First-principles data

r2SCAN predicts that ordered Sn₀.₂Ge₀.₈Se₀.₂Te₀.₈ [No. 8] ((010) plane strained biaxially by +1%) has a directionally averaged hole effective mass (harmonic mean) of 0.207 m0, an E(ε) − E(0) of 1.034 meV/atom and a ⟨σ_∥⟩ (tension positive) of 0.654 GPa. r2SCAN predicts that Cs₂AgSbCl₆ double perovskite [No. 225] ((110) plane strained biaxially by +2%) has an effective mass of electrons of 0.36 m0. Stillinger-Weber (force field) predicts that ordered Hg₀.₈Zn₀.₂S [No. 160] ((101̄0) plane strained biaxially by -2.4%) has an average volume per atom of 23.4 Å3/atom. LDA gives HfMoN₂ [No. 187] an electronic density of states near the Fermi level (within about 0.2 eV) of 0.614 states/eV per atom and an avg. Fermi velocity v_F of 2.904 10⁵ m/s.